Simulation summary

Calculations on a neutral Mg vacancy in MgLa2InN [P4/mmm] (30-atom cell) with r2SCAN+D3(BJ)-ATM yield a density of states within about 0.4 eV of the Fermi level of 0.478 states/eV per atom.
With HSE, we obtain for the trigonal Br2ClCs3(10-10) surface [P-3m1] (8.7 Å thick film) a mean distance to the nearest neighbour of 3.371 Å, a distance between the film's outermost nuclei of 7.146 Å and a shortest distance between two atoms of 3.250 Å.
With revTPSS, we obtain for cubic C4GeSn3 [P-43m] a formation energy of 0.6 eV per atom.
With r²SCAN, we obtain for an indium-on-cadmium substitution in tetragonal CdHg3Se4 (cadmium mercury selenide) [I-42m] (substitution level 1/4) a lattice constant a of 6.207 Å, a lattice constant c of 12.34 Å, a mean distance from the doped site to its 4 nearest neighbours of 2.636 Å and a change in volume per atom of 0.964 %.
Calculations on the (11-20) surface plane of rhombohedral CsScS2 (cesium scandium sulfide) [R3m] (9.6 Å thick film) with r²SCAN yield an ionization potential of 4.0 eV.
Calculations on tetragonal RuCuAl4 intermetallic [I4/mmm] with HSE yield a density of states within about 0.4 eV of the Fermi level of 0.379 states/eV per atom.
With HSEsol, we obtain for trigonal Ge2O6Zr [P-31m] a theoretical smallest direct gap of 5.458 eV and a hole mass (harmonic mean over directions) of 1.776 m_e.
With HSE, we obtain for the (1 1 0) surface plane of tetragonal ZrPdAg intermetallic [I4mm] (7.4 Å thick film) (remark: doubtful) a work function of 4.2 eV.